Simulation summary

[DFT (r2SCAN)] orthorhombic Ti2Ta3B6 (No. 65): plasma frequency ωp = 3.74 eV, √⟨v_F²⟩ = 5.55 ×10⁵ m/s, bulk resistivity × electron mean free path = 20.4 ×10⁻¹⁶ Ω m², smallest intraband plasma frequency = 3.12 eV, largest principal plasma frequency = 4.56 eV, figure of merit ρλ along the optimal transport axis = 14.3 ×10⁻¹⁶ Ω m²
[DFT (r2SCAN)] trigonal Sc2Pt4GaAl (No. 164): plasma frequency ωp = 4.73 eV, √⟨v_F²⟩ = 4.76 ×10⁵ m/s, bulk resistivity × electron mean free path = 12.4 ×10⁻¹⁶ Ω m², smallest intraband plasma frequency = 3.75 eV, largest principal plasma frequency = 5.15 eV, figure of merit ρλ along the optimal transport axis = 10.7 ×10⁻¹⁶ Ω m²
[DFT (r2SCAN)] hexagonal Ag3In5 (No. 193): plasma frequency ωp = 6.00 eV, √⟨v_F²⟩ = 9.82 ×10⁵ m/s, bulk resistivity × electron mean free path = 14.6 ×10⁻¹⁶ Ω m², smallest intraband plasma frequency = 5.13 eV, largest principal plasma frequency = 6.39 eV, figure of merit ρλ along the optimal transport axis = 13.1 ×10⁻¹⁶ Ω m²
[DFT (r2SCAN)] YHfPt2 (P21/m): plasma frequency ωp = 3.58 eV, √⟨v_F²⟩ = 4.94 ×10⁵ m/s, bulk resistivity × electron mean free path = 19.8 ×10⁻¹⁶ Ω m², smallest intraband plasma frequency = 2.87 eV, largest principal plasma frequency = 4.01 eV, figure of merit ρλ along the optimal transport axis = 15.7 ×10⁻¹⁶ Ω m²
[DFT (r2SCAN)] monoclinic Ca3Ir2Sn4 (No. 12): plasma frequency ωp = 3.03 eV, √⟨v_F²⟩ = 4.70 ×10⁵ m/s, bulk resistivity × electron mean free path = 26.5 ×10⁻¹⁶ Ω m², smallest intraband plasma frequency = 2.25 eV, largest principal plasma frequency = 3.78 eV, figure of merit ρλ along the optimal transport axis = 17.8 ×10⁻¹⁶ Ω m²
[DFT (r2SCAN)] Ce2Pt4Si2P (Cm): plasma frequency ωp = 2.14 eV, √⟨v_F²⟩ = 2.65 ×10⁵ m/s, bulk resistivity × electron mean free path = 31.4 ×10⁻¹⁶ Ω m², smallest intraband plasma frequency = 0.92 eV, largest principal plasma frequency = 2.70 eV, figure of merit ρλ along the optimal transport axis = 19.0 ×10⁻¹⁶ Ω m²
[DFT (r2SCAN)] tetragonal Pd12InSn3 (No. 123): plasma frequency ωp = 3.18 eV, √⟨v_F²⟩ = 3.44 ×10⁵ m/s, bulk resistivity × electron mean free path = 19.6 ×10⁻¹⁶ Ω m², smallest intraband plasma frequency = 2.74 eV, largest principal plasma frequency = 3.38 eV, figure of merit ρλ along the optimal transport axis = 18.1 ×10⁻¹⁶ Ω m²
[DFT (r2SCAN)] monoclinic In4Ga3Sn (No. 7): plasma frequency ωp = 5.14 eV, √⟨v_F²⟩ = 7.67 ×10⁵ m/s, bulk resistivity × electron mean free path = 15.5 ×10⁻¹⁶ Ω m², smallest intraband plasma frequency = 4.98 eV, largest principal plasma frequency = 5.33 eV, figure of merit ρλ along the optimal transport axis = 14.5 ×10⁻¹⁶ Ω m²
[DFT (r2SCAN)] SrRh2Zn5 (Immm): plasma frequency ωp = 4.70 eV, √⟨v_F²⟩ = 6.54 ×10⁵ m/s, bulk resistivity × electron mean free path = 15.7 ×10⁻¹⁶ Ω m², smallest intraband plasma frequency = 4.22 eV, largest principal plasma frequency = 5.07 eV, figure of merit ρλ along the optimal transport axis = 13.5 ×10⁻¹⁶ Ω m²
[DFT (r2SCAN)] Ti3InAl2 (P4/mmm): plasma frequency ωp = 4.21 eV, √⟨v_F²⟩ = 4.01 ×10⁵ m/s, bulk resistivity × electron mean free path = 11.6 ×10⁻¹⁶ Ω m², smallest intraband plasma frequency = 2.32 eV, largest principal plasma frequency = 4.89 eV, figure of merit ρλ along the optimal transport axis = 8.61 ×10⁻¹⁶ Ω m²
[DFT (r2SCAN)] Li3NpSn2S6 (C2/m): plasma frequency ωp = 2.13 eV, √⟨v_F²⟩ = 3.41 ×10⁵ m/s, bulk resistivity × electron mean free path = 39.5 ×10⁻¹⁶ Ω m², smallest intraband plasma frequency = 1.22 eV, largest principal plasma frequency = 2.57 eV, figure of merit ρλ along the optimal transport axis = 27.0 ×10⁻¹⁶ Ω m²
[DFT (r2SCAN)] rhombohedral Ag6(PF6)F6 (No. 148): plasma frequency ωp = 0.44 eV, √⟨v_F²⟩ = 0.58 ×10⁵ m/s, bulk resistivity × electron mean free path = 158 ×10⁻¹⁶ Ω m², smallest intraband plasma frequency = 0.26 eV, largest principal plasma frequency = 0.50 eV, figure of merit ρλ along the optimal transport axis = 122 ×10⁻¹⁶ Ω m²
[DFT (r2SCAN)] B20 iron germanide (No. 198): plasma frequency ωp = 1.44 eV, √⟨v_F²⟩ = 1.98 ×10⁵ m/s, bulk resistivity × electron mean free path = 52.1 ×10⁻¹⁶ Ω m²
[DFT (r2SCAN)] Zr2TiN3 (I4/mmm): plasma frequency ωp = 6.84 eV, √⟨v_F²⟩ = 7.29 ×10⁵ m/s, bulk resistivity × electron mean free path = 8.06 ×10⁻¹⁶ Ω m², smallest intraband plasma frequency = 4.59 eV, largest principal plasma frequency = 7.72 eV, figure of merit ρλ along the optimal transport axis = 6.60 ×10⁻¹⁶ Ω m²
[DFT (r2SCAN)] luzonite (Cu3AsS4): plasma frequency ωp = 0.31 eV, √⟨v_F²⟩ = 1.75 ×10⁵ m/s, bulk resistivity × electron mean free path = 935 ×10⁻¹⁶ Ω m², smallest intraband plasma frequency = 0.31 eV, largest principal plasma frequency = 0.32 eV, figure of merit ρλ along the optimal transport axis = 924 ×10⁻¹⁶ Ω m²
[DFT (r2SCAN)] trigonal PdTi3S6 (No. 163): plasma frequency ωp = 1.78 eV, √⟨v_F²⟩ = 2.77 ×10⁵ m/s, bulk resistivity × electron mean free path = 45.2 ×10⁻¹⁶ Ω m², smallest intraband plasma frequency = 1.61 eV, largest principal plasma frequency = 2.09 eV, figure of merit ρλ along the optimal transport axis = 34.3 ×10⁻¹⁶ Ω m²
[DFT (r2SCAN)] monoclinic CoNi2 (No. 11): plasma frequency ωp = 6.72 eV, √⟨v_F²⟩ = 4.10 ×10⁵ m/s, bulk resistivity × electron mean free path = 6.21 ×10⁻¹⁶ Ω m², smallest intraband plasma frequency = 6.30 eV, largest principal plasma frequency = 7.30 eV, figure of merit ρλ along the optimal transport axis = 4.81 ×10⁻¹⁶ Ω m²
[DFT (r2SCAN)] triclinic Pt4Ag2Au5 (No. 2): plasma frequency ωp = 5.16 eV, √⟨v_F²⟩ = 6.82 ×10⁵ m/s, bulk resistivity × electron mean free path = 13.8 ×10⁻¹⁶ Ω m², smallest intraband plasma frequency = 4.54 eV, largest principal plasma frequency = 5.59 eV, figure of merit ρλ along the optimal transport axis = 11.7 ×10⁻¹⁶ Ω m²
[DFT (r2SCAN)] orthorhombic Mg3Pt2Zn (No. 62): plasma frequency ωp = 4.95 eV, √⟨v_F²⟩ = 7.34 ×10⁵ m/s, bulk resistivity × electron mean free path = 15.5 ×10⁻¹⁶ Ω m², smallest intraband plasma frequency = 4.18 eV, largest principal plasma frequency = 6.06 eV, figure of merit ρλ along the optimal transport axis = 10.9 ×10⁻¹⁶ Ω m²
[DFT (r2SCAN)] Ca6Pd2Sn (Immm): plasma frequency ωp = 2.12 eV, √⟨v_F²⟩ = 3.49 ×10⁵ m/s, bulk resistivity × electron mean free path = 42.9 ×10⁻¹⁶ Ω m², smallest intraband plasma frequency = 1.57 eV, largest principal plasma frequency = 2.89 eV, figure of merit ρλ along the optimal transport axis = 27.1 ×10⁻¹⁶ Ω m²
[DFT (r2SCAN)] La4Cu3Au (Pmm2): plasma frequency ωp = 3.07 eV, √⟨v_F²⟩ = 3.53 ×10⁵ m/s, bulk resistivity × electron mean free path = 20.1 ×10⁻¹⁶ Ω m², smallest intraband plasma frequency = 2.78 eV, largest principal plasma frequency = 3.24 eV, figure of merit ρλ along the optimal transport axis = 17.3 ×10⁻¹⁶ Ω m²
[r2SCAN+rVV10] Sr6Sn2NSe (Fm-3m): plasma frequency ωp = 2.19 eV, √⟨v_F²⟩ = 3.06 ×10⁵ m/s, bulk resistivity × electron mean free path = 37.4 ×10⁻¹⁶ Ω m²
[DFT (r2SCAN)] tetragonal Hf2Ni3Zn (No. 99): plasma frequency ωp = 3.52 eV, √⟨v_F²⟩ = 4.17 ×10⁵ m/s, bulk resistivity × electron mean free path = 17.1 ×10⁻¹⁶ Ω m², smallest intraband plasma frequency = 2.56 eV, largest principal plasma frequency = 3.92 eV, figure of merit ρλ along the optimal transport axis = 13.8 ×10⁻¹⁶ Ω m²
[DFT (r2SCAN)] tetragonal FeCo (No. 99): plasma frequency ωp = 6.61 eV, √⟨v_F²⟩ = 6.47 ×10⁵ m/s, bulk resistivity × electron mean free path = 10.3 ×10⁻¹⁶ Ω m², smallest intraband plasma frequency = 6.56 eV, largest principal plasma frequency = 6.64 eV, figure of merit ρλ along the optimal transport axis = 9.54 ×10⁻¹⁶ Ω m²
[DFT (r2SCAN)] cubic MgHfCoIr (No. 216): plasma frequency ωp = 3.82 eV, √⟨v_F²⟩ = 4.83 ×10⁵ m/s, bulk resistivity × electron mean free path = 18.0 ×10⁻¹⁶ Ω m²
[DFT (r2SCAN)] tetragonal Fe5B3 (No. 140): plasma frequency ωp = 4.28 eV, √⟨v_F²⟩ = 3.71 ×10⁵ m/s, bulk resistivity × electron mean free path = 10.9 ×10⁻¹⁶ Ω m², smallest intraband plasma frequency = 4.03 eV, largest principal plasma frequency = 4.40 eV, figure of merit ρλ along the optimal transport axis = 10.3 ×10⁻¹⁶ Ω m²
[DFT (r2SCAN)] tetragonal CaSc4Ir5 (No. 123): plasma frequency ωp = 5.20 eV, √⟨v_F²⟩ = 8.75 ×10⁵ m/s, bulk resistivity × electron mean free path = 16.6 ×10⁻¹⁶ Ω m², smallest intraband plasma frequency = 4.94 eV, largest principal plasma frequency = 5.33 eV, figure of merit ρλ along the optimal transport axis = 16.1 ×10⁻¹⁶ Ω m²
[DFT (r2SCAN)] tetragonal RhPtIn2 (No. 123): plasma frequency ωp = 5.99 eV, √⟨v_F²⟩ = 8.06 ×10⁵ m/s, bulk resistivity × electron mean free path = 11.7 ×10⁻¹⁶ Ω m², smallest intraband plasma frequency = 3.86 eV, largest principal plasma frequency = 6.82 eV, figure of merit ρλ along the optimal transport axis = 9.01 ×10⁻¹⁶ Ω m²
[DFT (r2SCAN)] hexagonal TiRhZn6 (No. 187): plasma frequency ωp = 2.45 eV, √⟨v_F²⟩ = 2.95 ×10⁵ m/s, bulk resistivity × electron mean free path = 26.6 ×10⁻¹⁶ Ω m², smallest intraband plasma frequency = 2.39 eV, largest principal plasma frequency = 2.58 eV, figure of merit ρλ along the optimal transport axis = 20.1 ×10⁻¹⁶ Ω m²
[r2SCAN+rVV10] monoclinic Fr2Pu3S6 (No. 12): plasma frequency ωp = 0.33 eV, √⟨v_F²⟩ = 0.60 ×10⁵ m/s, bulk resistivity × electron mean free path = 331 ×10⁻¹⁶ Ω m², smallest intraband plasma frequency = 0.05 eV, largest principal plasma frequency = 0.46 eV, figure of merit ρλ along the optimal transport axis = 194 ×10⁻¹⁶ Ω m²
[DFT (r2SCAN)] tetragonal Pd3Sb (No. 139): plasma frequency ωp = 3.27 eV, √⟨v_F²⟩ = 5.09 ×10⁵ m/s, bulk resistivity × electron mean free path = 24.7 ×10⁻¹⁶ Ω m², smallest intraband plasma frequency = 3.20 eV, largest principal plasma frequency = 3.40 eV, figure of merit ρλ along the optimal transport axis = 23.7 ×10⁻¹⁶ Ω m²
[DFT (r2SCAN)] orthorhombic Y6AgAu5 (No. 65): plasma frequency ωp = 4.69 eV, √⟨v_F²⟩ = 6.10 ×10⁵ m/s, bulk resistivity × electron mean free path = 14.4 ×10⁻¹⁶ Ω m², smallest intraband plasma frequency = 4.62 eV, largest principal plasma frequency = 4.74 eV, figure of merit ρλ along the optimal transport axis = 14.1 ×10⁻¹⁶ Ω m²